Computed values

According to r2SCAN+rVV10 with HSE06 band edges, R-3m Bi(0001) on P4/nmm BiOCl(001) (remark: this method failed a lab check: a barrier's change between two metals on one substrate) has an electron injection barrier of -0.135 eV and a hole injection barrier of 3.50 eV.

At the HSE06 + spin-orbit coupling level, the junction between Al0.875Ga0.125P0.5625Sb0.4375 and germanium (substrate: Cd0.625Mg0.375S(110)) (remark: this method failed a lab check: barrier for electrons) shows a barrier height for electrons going from the first layer to the second layer of -0.315 eV.

According to r2SCAN+rVV10 with HSE06 band edges, a cubic MgPd(110) contact on cubic gallium antimonide (110) (remark: this method failed a lab check: a barrier's change between two metals on one substrate) has an electron injection barrier of 0.445 eV and a hole injection barrier of 0.170 eV.

At the r2SCAN+rVV10 level, a film of cubic iridium(100) on cubic zirconium oxysulfide (100) (remark: this method failed a lab check: work of separation) shows an interface separation energy of 2.57 J/m².